DFT results

Task: estimate the LAK on r²SCAN geometries result for a Zn atom (with a share of the trapped electrons; neighbours O at 1.96, 1.98 and 2.18 Å; nearest metal In at 2.78 Å; 4.15 Å from the defect) at interstitial H (charge -1; as a hydroxyl; nearest metals Zn at 2.4 Å, Ga at 2.5 Å, Ga at 2.7 Å, Zn at 2.9 Å and Zn at 2.9 Å) in amorphous InGaZnO4 (remark: such values missed their lab check; a learned potential made the glass; it may ionize in a larger cell; metals trap two of the electrons, and in HSE06 such forms are almost never as stable as charge +1).
Answer: ⁶⁷Zn quadrupolar coupling constant C_Q 24.1 MHz and electric field gradient asymmetry parameter 0.45